{"compound": "RhAl2In", "space_group": "I-4m2", "method": "DFT-PBEsol", "energy of formation [eV per atom]": -0.25}
{"compound": "Ca2AlSi", "space_group": "Amm2, no. 38", "method": "DFT-r2SCAN", "resistivity at 300 K [μΩ cm]": 34.9}